Computed values

Q: What does optB88-vdW//rev-vdW-DF2 give for the reaction CuCl* + Al* → AlCl* + Cu* on Al-terminated θ-CuAl2(001) precovered with 15.7 Al per nm² (1.46 nm² cell) (remark: this method puts whole depositions too far uphill; the surface itself rearranges; an adsorbed state may be short-lived; it may split as it lands)?
A: The energy of reaction with all species adsorbed separately is -0.55 eV.

Task: estimate the detailed balance with unit sticking on rev-vdW-DF2 result for HCN* on Ru(10-15) (remark: this method missed its lab check on binding energies).
Answer: log10(k$_{des}$/s⁻¹) at 200 °C -11.1, log10(k$_{des}$/s⁻¹) at 300 °C -6.2 and log10(k$_{des}$/s⁻¹) at 400 °C -2.7

Task: estimate the HSE06-D3//r²SCAN+rVV10 result for MgCp2 adsorbed on bare α-quartz SiO2(0001), closed by siloxane bridges (intact molecule, surface coverage 0.70 nm^-2) (remark: not checked against measurements).
Answer: adsorption energy (negative if bound) -0.56 eV

Task: estimate the HSE06 (relaxed in HSE06) result for absorbed moisture (a single H2O, molecular or as two -OH groups) in low-density amorphous InGaZnO$_{4}$ at 5.53 g/cc (mean over sites beside voids, Fermi level at the conduction band minimum, against water vapour) (remark: a learned potential made the glass; not checked against measurements, and a related check on crystals missed; without dispersion).
Answer: formation energy (charge 0, as two hydroxyls) -1.07 eV and formation energy (charge 0, as a whole molecule) -0.70 eV

Q: What does PBEsol (partly with r²SCAN force constants) + T-matrix and Boltzmann transport give for Ba replacing Ga in wurtzite GaN [P6$_{3}$mc] (charge -1, defect conc. 1E20 cm-3, w/o free-carrier scattering) (remark: the same calculation in r2SCAN missed its lab check on dopants that give free carriers; the defect's scattering is probably a little low; from a small supercell, whose images affect the defect strongly)?
A: The mean inverse phonon lifetime at 1 THz from defect-induced force-constant changes alone is 0.39 ns⁻¹, the mean inverse phonon lifetime at 1.5 THz from defect-induced force-constant changes alone is 2.5 ns⁻¹, the mean inverse phonon lifetime at 2 THz from defect-induced force-constant changes alone is 15 ns⁻¹, the mean inverse phonon lifetime at 3 THz from defect-induced force-constant changes alone is 180 ns⁻¹, the mean inverse phonon lifetime at 4 THz from defect-induced force-constant changes alone is 79 ns⁻¹ and the mean inverse phonon lifetime at 6 THz from defect-induced force-constant changes alone is 47 ns⁻¹.

Q: What does ωB97M-V/C-PCM//B3LYP-D4 with no outer waters give for the aqueous half-reaction [MoCl(OH)4(H2O)]⁻ + H⁺ + e⁻ ⇌ [MoCl(OH)3(H2O)2]⁻ (remark: the same calculation in ωB97M-V/SMD missed its lab check; a structure keeps a stray imaginary mode)?
A: The E⁰ vs. standard hydrogen electrode is -0.56 V.

Q: What does rev-vdW-DF2 on r²SCAN+rVV10 geometries give for one He atom in amorphous carbon-doped silicon oxide (SiCOH) with a methyl/Si molar ratio of two thirds (represented by Si$_{27}$C$_{18}$O$_{45}$H$_{54}$) (one amorphous cell, at the diffusion path's bottleneck, nearest atom 2.26 Å from its center in the gas-free matrix, minimum penetrant–matrix distance He–H 2.45 Å) (remark: not checked against measurements; the glass is a bond-switching model; what the saddle joins is unconfirmed; the barrier is only a lower bound for its path)?
A: The activation energy of permeability (peak of the lowest-barrier path across the glass, gas-phase reference) is 0.05 eV and the activation energy for diffusion, from the most stable site to the top of the easiest path through the glass is 0.09 eV.

Q: What does RPBE//rev-vdW-DF2 give for the reaction Mo(N(CH3)2)* → Mo* + N(CH3)2* on Si-terminated hexagonal MoSi2(10-11) (remark: the saddle has no imaginary mode on a rigid slab)?
A: The E$_{a}$ from the adsorbed reactant is 1.03 eV.

Task: estimate the r²SCAN result for an O atom (bonded to 4 In; 3.06 Å from the defect) at an O vacancy (charge 0; the missing O was bonded to 4 In; nearest metals In at 1.8 Å, In at 2.0 Å, In at 2.6 Å, In at 3.0 Å and In at 3.7 Å) in In$_{2}$O$_{3}$ in the amorphous state (remark: not checked against measurements; a learned potential made the glass; it may ionize in a larger cell; with the core hole its sign may differ).
Answer: O 1s binding energy shift in the initial-state approximation, relative to the O mean in the pristine film 0.26 eV and O 1s binding energy shift without final-state effects, relative to the same atom in the absence of the defect 0.06 eV

Q: What does HSE06-D3(BJ)//r²SCAN+rVV10 give for the reaction O-H* + Hf(NMe2)4 → O-Hf(NMe2)3* + HNMe2 (Hf(NMe2)4 = tetrakis(dimethylamido)hafnium) at a full inhibitor layer of methanesulfonic acid (bound by MeSO3H + OH* → CH3SO3* + H2O; 4.2 per nm²), less one molecule per cell, on amorphous HfO$_{2}$ with 6.7 OH per 100 Å² of surface (simulation cell cross-section 1.19 nm²) (remark: not checked against measurements; an unconfirmed saddle; one patch of a glass that a learned potential made; the reference layer relaxed to a lower form)?
A: The transition-state level, with the zero of energy at the separated reactants is -0.56 eV, the transition-state energy relative to the adsorbed state is 0.47 eV and the increase in TS energy caused by the inhibitor, relative to the uninhibited surface, each at its best site is 1.49 eV.

Q: What does r²SCAN+rVV10 give for a freestanding anatase (I41/amd) TiO$_{2}$ (110) slab with 8 cation layers (clean surface) (remark: not checked against measurements)?
A: The γ$_{surf}$ (mean of both faces) is 1.50 J/m^2 and the absolute vacuum-level difference between the two surfaces is 0.00 eV.

Q: What does binary-encounter-Bethe (BEB) theory on Hartree-Fock orbitals with an ωB97M-V threshold give for gaseous MoFCl4 (name: tetrachlorofluoromolybdenum) (remark: not checked against measurements; its ionization threshold is unsure; Hartree-Fock's electronic state may differ from DFT's)?
A: The total ionization cross section at an incident electron energy of 70 eV is 16.2 Å², the total ionization cross section at an incident electron energy of 100 eV is 15.9 Å², the total ionization cross section at an incident electron energy of 200 eV is 12.8 Å², the total ionization cross section at an incident electron energy of 500 eV is 7.61 Å² and the total ionization cross section at an incident electron energy of 1000 eV is 4.63 Å².